Simulation summary

r2SCAN predicts that niobium boride (Nb5B6) (space group No. 65) (at a temperature of 300 K) has a median mean free path Λ of thermal energy carriers of 220 nm, a thermal-conductivity-weighted median phonon group velocity of 4.0 km s⁻¹ and a median relaxation time of heat-carrying phonons of 52 ps.

r2SCAN+rVV10 gives BaCu2SnSeS3 (space group No. 1) (at a temperature of 300 K) a median mean free path Λ of thermal energy carriers of 20 nm, a thermal-conductivity-weighted median phonon group velocity of 1.7 km s⁻¹ and a median relaxation time of heat-carrying phonons of 10 ps.

r2SCAN gives titanium platinum gallium antimonide (Ti2Pt2GaSb) (space group No. 122) (at a temperature of 300 K) a median mean free path Λ of thermal energy carriers of 160 nm, a thermal-conductivity-weighted median phonon group velocity of 2.4 km s⁻¹ and a median relaxation time of heat-carrying phonons of 47 ps.

r2SCAN+rVV10 gives skippenite (Bi2TeSe2) (space group No. 166) (at a temperature of 300 K) a median mean free path Λ of thermal energy carriers of 23 nm, a thermal-conductivity-weighted median phonon group velocity of 1.4 km s⁻¹ and a median relaxation time of heat-carrying phonons of 15 ps.

r2SCAN+U predicts that SnGeVO6 (space group No. 102) (at a temperature of 300 K) has a median mean free path Λ of thermal energy carriers of 59 nm, a thermal-conductivity-weighted median phonon group velocity of 4.1 km s⁻¹ and a median relaxation time of heat-carrying phonons of 11 ps.

r2SCAN predicts that Ca2Mg2As2O (space group I4/mmm) (at 300 K) has a median mean free path Λ of thermal energy carriers of 27 nm, a thermal-conductivity-weighted median phonon group velocity of 3.2 km s⁻¹ and a median relaxation time of heat-carrying phonons of 7.7 ps.

r2SCAN+rVV10 predicts that LaHICl (space group P63mc) (at 600 K) has a median mean free path Λ of thermal energy carriers of 18 nm, a thermal-conductivity-weighted median phonon group velocity of 2.0 km s⁻¹ and a median relaxation time of heat-carrying phonons of 7.3 ps.

r2SCAN gives silver gallium sulfide (AgGa5S8) (space group No. 111) (at a temperature of 600 K) a median mean free path Λ of thermal energy carriers of 10 nm, a thermal-conductivity-weighted median phonon group velocity of 2.0 km s⁻¹ and a median relaxation time of heat-carrying phonons of 4.7 ps.

r2SCAN gives Hf2ZrPt4Sb4 (space group I-42m) (at 300 K) a median mean free path Λ of thermal energy carriers of 97 nm, a thermal-conductivity-weighted median phonon group velocity of 2.0 km s⁻¹ and a median relaxation time of heat-carrying phonons of 38 ps.

r2SCAN+rVV10 gives ZrCl3 (space group C2/m) (at 300 K) a median mean free path Λ of thermal energy carriers of 23 nm, a thermal-conductivity-weighted median phonon group velocity of 2.1 km s⁻¹ and a median relaxation time of heat-carrying phonons of 9.5 ps.

r2SCAN predicts that Sr2SnS3F2 (space group No. 62) (at a temperature of 300 K) has a median mean free path Λ of thermal energy carriers of 27 nm, a thermal-conductivity-weighted median phonon group velocity of 2.4 km s⁻¹ and a median relaxation time of heat-carrying phonons of 8.8 ps.

r2SCAN+rVV10 predicts that ordered In0.75Al0.25Sb (space group No. 215) (at a temperature of 300 K) has a median mean free path Λ of thermal energy carriers of 240 nm, a thermal-conductivity-weighted median phonon group velocity of 1.9 km s⁻¹ and a median relaxation time of heat-carrying phonons of 130 ps.